Compound, Symmetry, Method, Refractive index at 589 nm (along a), Refractive index at 589 nm (along b), Refractive index at 589 nm (along c)
ZnVO3, Pnma, r2SCAN+U shifted to the HSE06 gap, 3.01, 2.50, 2.70